First-principles data

polar orthorhombic (Pca21) Hf0.5Zr0.5O2 with Dy on 6.25% of the cation sites and compensating vacancies on 1.56% of the O sites, stress-free, one quasi-random Hf15Zr15Dy2O63 cell by r2SCAN+rVV10 -> mean Bader charge of Dy 2.19 e, mean Bader charge of Hf 2.73 e, mean Bader charge of Zr 2.69 e, mean Bader charge of O -1.36 e
monoclinic (P21/c) ZrO2 with Dy on 12.5% of the cation sites and compensating vacancies on 3.12% of the O sites, stress-free, one quasi-random Zr28Dy4O62 cell by r2SCAN+rVV10 -> mean Bader charge of Dy 2.20 e, mean Bader charge of Zr 2.67 e, mean Bader charge of O -1.35 e